Within rev-vdW-DF2, the reaction Ti(CH3)Cl3* + Al* → Ti(CH3)Cl2* + AlCl* on Al-terminated γ-TiAl(110) is found to have a r(Ti···Cl) of the scissile bond in the transition structure of 2.74 Å, a TS Cl···Al distance (bond formation) of 2.52 Å, a TS imaginary mode frequency with a frozen slab (absolute value) of 68 cm⁻¹, a net Bader charge of the adsorbate at the transition state of -1.77 e and a zero-point energy correction to the forward activation energy of -0.01 eV. Within rev-vdW-DF2, the reaction Al(CH3CH(CH2)CH3)2* + TiCpCl3* → Al(CH3CH(CH2)CH3)2Cl* + TiCpCl2* on Al-terminated Al3Ti(110) (remark: the program warned about an electronic state) is found to have a r(Ti···Cl) of the scissile bond in the transition structure of 3.23 Å, a TS Al···Cl distance (bond formation) of 3.09 Å, a TS imaginary mode frequency with a frozen slab (absolute value) of 65 cm⁻¹, a net Bader charge of the adsorbate at the transition state of -1.43 e and a zero-point energy correction to the forward activation energy of 0.00 eV.